CdGeO3 ilmenite in R-3 by r2SCAN+rVV10 → density 6.90 g/cm³, energy above competing phases 1 meV/atom, cohesive energy 4.49 eV/atom; vs observed: CdGeO3 (diopside type, C2/c): density = 5.7 g/cm³ (direct density measurement)
Hf3NbC2N2 in R-3m by r2SCAN meta-GGA → density 12.01 g/cm³, energy above competing phases 9 meV/atom, cohesive energy 7.71 eV/atom, states at Fermi level 0.28 per eV per atom
zinc-blende ScN in F-43m by r2SCAN meta-GGA → density 3.39 g/cm³, cohesive energy 6.24 eV/atom; vs observed: ScN (B1, Fm-3m): density = 4.21 g/cm³; ScN (rock-salt, Fm-3m): cohesive energy = 6.7 eV per atom
CuTaTc2S4 in P-1 by r2SCAN meta-GGA → density 6.91 g/cm³, energy above competing phases -61 meV/atom, cohesive energy 5.34 eV/atom
Cu2CdI4 in C2/m by optB86b-vdW → density 5.76 g/cm³, energy above competing phases 18 meV/atom
K2BeO2 in P21/c by r2SCAN meta-GGA → density 2.50 g/cm³, energy above competing phases 22 meV/atom, cohesive energy 4.22 eV/atom
CaPd3 in Pm-3m by DFT (PBE) → density 8.48 g/cm³, cohesive energy 3.76 eV/atom, states at Fermi level 0.87 per eV per atom
InAlO3 in R3c by r2SCAN meta-GGA → density 6.20 g/cm³, energy above competing phases 60 meV/atom, cohesive energy 5.42 eV/atom
ThTeO4 in Pca21 by r2SCAN+rVV10 → density 8.09 g/cm³, energy above competing phases 27 meV/atom, cohesive energy 6.05 eV/atom
La2Pt2InSnGe2 in Pmmn by r2SCAN meta-GGA → density 9.46 g/cm³, energy above competing phases 13 meV/atom, cohesive energy 5.05 eV/atom, states at Fermi level 0.44 per eV per atom
KAc4As2Te3 in R-3m by r2SCAN meta-GGA → density 6.60 g/cm³, energy above competing phases 19 meV/atom, cohesive energy 4.54 eV/atom, states at Fermi level 0.28 per eV per atom
NiIr2Zn in P4/mmm by r2SCAN meta-GGA → density 16.01 g/cm³, cohesive energy 5.09 eV/atom, states at Fermi level 1.074 per eV per atom
LaMgPd2 in Fm-3m by r2SCAN meta-GGA → density 7.37 g/cm³, cohesive energy 4.12 eV/atom, states at Fermi level 0.522 per eV per atom
LiNi3O6 in C2/m by r2SCAN+U → density 4.65 g/cm³, energy above competing phases 60 meV/atom
CsPt5GaPb2 in P4/mmm by r2SCAN+rVV10 → density 13.00 g/cm³, cohesive energy 4.87 eV/atom, states at Fermi level 0.45 per eV per atom
BaCuAs in P63/mmc by r2SCAN meta-GGA → density 6.08 g/cm³, energy above competing phases -38 meV/atom, cohesive energy 3.84 eV/atom, states at Fermi level 0.06 per eV per atom